Simulation summary

r2SCAN run on Mg2HgZnS4 in R3m, R3m order with 10% unlike pairs finished: mean atomic volume = 22.7 Å³/atom
rVV10 run on SiS in Cmc21, under uniaxial strain of +2.25% in the [100] direction finished: E_strained − E_unstrained = 5.147 meV atom⁻¹, σ (uniaxial, tension positive) = 3.252 GPa
Stillinger-Weber (force field) run on Zn5CdSe4Te2 in P31m, ε_biax = +0.8% in the (0001) plane finished: mean atomic volume = 25.8 Å³/atom
r2SCAN run on cubic BaZrO3 in Pm-3m, -1% biaxial strain in the (110) plane finished: lowest zone-center optical phonon frequency (negative if imaginary) = 100.8 cm⁻¹, relative permittivity ε_r (electronic contribution, averaged over directions) = 4.486, n_∞ (orientational average) = 2.118 [experiment: unstrained BaZrO3 (Pm-3m): electronic permittivity = 4]
MACE-MPA-0+D3(BJ) (machine-learned potential) run on α-SnWO4, shear strain of +1.2% between the [010] and [001] directions finished: E_strained − E_unstrained = 0.259 meV atom⁻¹, shear stress = 0.484 GPa
AM05+SOC run on Cr4MoN3 in P63/mmc finished: net spin moment = 0.00 μ_B/atom
SevenNet-0 (machine-learned potential) run on Hf2TiWC4 in C2/m finished: E_form = -0.75 eV per atom
r2SCAN run on Al6Sb5As in Cm (remark: doubtful) finished: m_e* = 0.34 m0
PET-MAD-S 1.6 (machine-learned potential) run on Nb2Rh3 in Immm finished: Hill-averaged shear modulus G_H = 59.25 GPa, Young's modulus E in the Hill approximation = 162.2 GPa, Hill-averaged Poisson ratio = 0.369, polycrystalline P-wave velocity = 5.176 km s⁻¹, transverse sound velocity v_t of the polycrystalline aggregate = 2.360 km s⁻¹, θ_D from the mean sound velocity = 318.1 K
r2SCAN run on SrB2PtO6 in R-3, ε_biax = -2.4% in the (0001) plane finished: mean atomic volume = 11.4 Å³/atom
rMS-RPBEl run on ordered GeSe0.5Te0.5, two-dimensional (2D) nanosheet (remark: doubtful) finished: electron affinity = 3.31 eV
LDA run on DyLi2Pb in Fm-3m finished: net spin moment = 1.27 μ_B/atom